When the band of the Si-H stretch of SiH bonded to three Si (2 modes per cell) at the reacting site before the step Si-H* + HfI4 → Si-HfI3* + HI on H-terminated Si(100)-(2×1) (one H per dimer atom) (simulation cell of 1.2 nm²) is calculated with rev-vdW-DF2, the intensity-weighted average harmonic wavenumber is 2081 cm-1. We ran PBEsol at r2SCAN's lattice on a phosphorus dopant on a silicon site adjacent to a sulfur dopant on an oxygen site in α-quartz silicon(IV) oxide (charge -1, C1 symmetry, local vibrational mode: the 2nd highest of 2 found about its light atoms, mostly of atoms other than the defect's P, in a phonon gap) (remark: its lab check passed, but had no case like this; further local modes may be missing) and found that its harmonic vibrational frequency is 908 cm-1.